Calculated properties

## thermal ALD of Ir on Ir(111) using Ir(CH2CHCH2)(CO)3 and CH3CH(CH3)OH, doses: 10 Pa for 2 s then 100 Pa for 10 s, with 5 s purges
a mean-field microkinetic model on r²SCAN+rVV10//rev-vdW-DF2 (worse than guessing on published processes) results
remark: this model missed its lab check; the model has no sink for the precursor's carbon, so any that stays limits growth; unlimited, CVD-like growth from an endless supply of gas, with solid C favoured
net Ir growth per cycle at 200 °C: 100 atoms/nm²
net Ir growth per cycle at 300 °C: 2.1 atoms/nm²
net Ir growth per cycle at 400 °C: 210 atoms/nm²